{"compound": "SiMe3Cl adsorbed on α-quartz SiO2(0001) with 9.7 geminal silanols per nm²", "system": "coverage 0.70 per nm², intact", "method": "r²SCAN+rVV10", "remark": "this method missed its lab check", "energy of adsorption, negative when adsorption is favorable [eV]": -0.40}
{"compound": "SiCl4 adsorbed on F-terminated Si(111), with one F on each top Si atom", "system": "coverage 0.87 × 10¹⁴ cm⁻², molecular state", "method": "rev-vdW-DF2//r²SCAN+rVV10", "remark": "not checked against measurements; an idealized termination", "energy of adsorption, negative when adsorption is favorable [eV]": -0.25}